Computed values

rev-vdW-DF2 run on rhodium silicide (201) in Pnma, outer planes as cut: Rh/Si/Si/Rh at depths of 0.0/0.3/0.7/1.1 Å, axes: 5.6 × 3.1 × 6.4 Å (remark: not checked against measurements) finished: work function Φ = 4.83 eV
harmonic transition-state theory on optB88-vdW//rev-vdW-DF2 run on the reaction CH2NH* → CHNH* + H* on Pt(111) (remark: the same calculation in rev-vdW-DF2 missed its lab check on barriers) finished: log10(k_f/s⁻¹) at 200 °C = 7.3, log10(k_f/s⁻¹) at 300 °C = 8.4, log10(k_f/s⁻¹) at 400 °C = 9.3, 300 °C reverse rate constant per site at unit coverages, log10(k/s⁻¹) = 5.0, log10 of the reactive sticking probability at 300 °C = 0.0
DFT-r2SCAN run on Hf0.5Zr0.5O2 (polar orthorhombic Pca2₁) doped with Gd on 6.25% of the cation sublattice and charge-balanced by vacancies on 1.56% of O sites, (001) layer strained biaxially by +1%, random alloy modelled by a single Hf15Zr15Gd2O63 SQS, no domain walls, long axis as 1 and polarization direction as 3, fluorite taken as the nonpolar reference (remark: not checked against measurements) finished: C44 = 82 GPa, C55 = 67 GPa, C66 = 102 GPa
rev-vdW-DF2//r2SCAN+rVV10 run on SiMe3Cl adsorbed on Si(111), with one CH3 on each top Si atom, coverage 0.87 × 10¹⁴ cm⁻², molecular state (remark: not checked against measurements) finished: adsorption energy E_ads (negative = exothermic) = -0.29 eV
DFT-HSE06 run on cubic boron nitride, substitutional Cu impurity at the B site, charge state -2 (remark: from a small supercell, whose images affect the defect strongly) finished: Cu-N bond length (4 nearest N atoms) = 1.82 Å, stretching force constant between copper and each of its 4 nearest nitrogen atoms = 17.3 eV/Å²
rev-vdW-DF2 run on the reaction CN* → C* + N* on Mo(110) precovered with 10.7 O per nm², 1.12 nm² cell (remark: this method missed its lab check on clean surfaces' barriers; the layer rearranges into a higher form than its reference, and a lower one may exist; the layer has a lower arrangement that the search missed; the barrier may be far too high, as the path may not begin at the reactant's lowest pose; the surface itself rearranges) finished: transition-state energy relative to the separately adsorbed products = 2.41 eV
rev-vdW-DF2//r2SCAN+rVV10 run on α-AlF3(01-12) with one extra AlF3 formula unit, reaction Al* + 3 F* + TMEDA(g) → AlF3(TMEDA)(g) (TMEDA = tetramethylethylenediamine) at the added Al atom (originally bonded to 5 F), simulation cell with a 1.92 nm² cross-section parallel to the surface (remark: not checked against measurements) finished: energy of the overall reaction per atom removed = 0.86 eV
rev-vdW-DF2 run on lone F adatom on free-standing phosphorene-like (puckered) monolayer GeS (remark: such values missed their lab check) finished: (-/+) transition level above the valence band = 0.57 eV, (-/+) transition level below the conduction band = 1.08 eV, vacuum-aligned ε(+1/-1) = -4.58 eV